Calculated properties

formula & symmetry & system & theory & result \\
\hline
L12 AgCu$_3$ & Pm$\bar{3}$m, No. 221 & Cu 2p core electrons, reference: copper, in space group 225 & r2SCAN & binding energy relative to the Fermi level 932.68 eV; XPS binding energy shift -0.02 eV; initial-state contribution to the binding energy shift -0.20 eV; final-state screening contribution to the chemical shift 0.18 eV \\
CoIrZn$_6$ & Pmm2, No. 25 & Ir 4f core electrons, reference: iridium, in space group 225 & r2SCAN & binding energy relative to the Fermi level 59.72 eV; XPS binding energy shift -1.08 eV; initial-state contribution to the binding energy shift -1.26 eV; final-state screening contribution to the chemical shift 0.18 eV \\
layered perovskite distrontium ruthenate & I4/mmm, No. 139 & Sr 3d core electrons, reference: strontium, in space group 225 & r2SCAN & binding energy relative to the Fermi level 132.52 eV; XPS binding energy shift -1.68 eV; initial-state contribution to the binding energy shift -2.78 eV; final-state screening contribution to the chemical shift 1.10 eV \\
Nb5GaSb2 & I4/mcm & Ga 2p3/2 core level & HSE06 & binding energy relative to the Fermi level 1113.16 eV \\
anti-ThCr2Si2-type BiGd$_2$O$_2$ & - & O 1s core electrons & HSE06 & binding energy relative to the Fermi level 529.35 eV \\
L12 FePd$_3$ & - & Pd 3d core electrons, reference: palladium, in space group 225 & r2SCAN & binding energy relative to the Fermi level 335.76 eV; XPS binding energy shift 0.68 eV; initial-state contribution to the binding energy shift 0.37 eV; final-state screening contribution to the chemical shift 0.31 eV \\
CoNi$_7$Si$_8$ & P$\bar{1}$, No. 2 & Co 2p core electrons, reference: CoTe2, in space group 164 & r2SCAN & binding energy relative to the Fermi level 778.55 eV; XPS binding energy shift 0.49 eV; initial-state contribution to the binding energy shift 0.50 eV; final-state screening contribution to the chemical shift -0.01 eV \\
Pd$_{23}$Pt$_6$Sb & I4/mmm, No. 139 & Pt 4f core electrons, reference: platinum, in space group 225 & r2SCAN & binding energy relative to the Fermi level 70.86 eV; XPS binding energy shift -0.21 eV; initial-state contribution to the binding energy shift -0.36 eV; final-state screening contribution to the chemical shift 0.15 eV \\